Zn2HgCdSe4 (No. 82) | Stillinger-Weber (force field) | mean atomic volume: 25.2 Å3/atom
NbFeNiSi2 (I-4m2) | DFT-PBEsol | elastic stiffness constant C33: 363.2 GPa | elastic stiffness constant C44: 93.56 GPa | Voigt-Reuss-Hill Poisson ratio ν_VRH: 0.295 | aggregate compressional wave velocity V_P: 7.144 km s⁻¹ | polycrystalline shear wave velocity: 3.855 km s⁻¹ | Debye temperature from elastic wave velocities: 549.9 K
Mg3Te2Cl2 (No. 199) | DFT-r2SCAN | wavenumber of the lowest-lying optical phonon at the Brillouin zone centre (negative if imaginary): 35.87 cm⁻¹ | one-third of the trace of the high-frequency dielectric tensor: 4.847 | long-wavelength refractive index n_∞ averaged over polarisation directions: 2.202 | refractive index difference n_e − n_o: 0.000
Ni2Cl5F3 (No. 8) | DFT-PBEsol (remark: not the ground state) | d_avg (Ni site to first-shell neighbours): 2.063 Å
Ca2Rh3Pt2B4 (Fmmm) | SevenNet-0 (machine-learned potential) | bulk modulus B: 167 GPa
OsSr2O6 (No. 147) | DFT-PBEsol | bulk modulus B: 92 GPa
SnLi4SiS6 (No. 8) | DFT-PBEsol | E_form: -1.00 eV per atom
MgLiFrTeSe (No. 20) | PET-MAD-S 1.6+D3(BJ) (machine-learned potential) | VRH shear modulus G: 14.77 GPa | VRH Young's modulus: 36.12 GPa | Voigt-Reuss-Hill Poisson ratio ν_VRH: 0.223 | aggregate compressional wave velocity V_P: 2.909 km s⁻¹ | polycrystalline shear wave velocity: 1.738 km s⁻¹ | Debye temperature from elastic wave velocities: 181.7 K
Cs2AuCl (Cmcm) | DFT-PBEsol (remark: without LO-TO splitting) | highest Γ-point phonon frequency: 131 cm⁻¹
MnFeSi8 (Cmmm) | DFT-HSE06 | electronic density of states near the Fermi level (within about 0.2 eV): 0.185 states/eV per atom | near-E_F spin polarization: 25.87 %
Cs6OTe2 (Fm-3m) | DFT-PBEsol | bulk modulus B: 13 GPa
wurtzite MgSe (No. 186), +1.5% [1-100] uniaxial strain | DFT-r2SCAN | wavenumber of the lowest-lying optical phonon at the Brillouin zone centre (negative if imaginary): 60.60 cm⁻¹